Calculated properties

Co₃Ni₃Cd₂C₂ in P4mm, no. 99
functional: DFT (PBE)
magnetic moment per atom: 0.06 μB per atom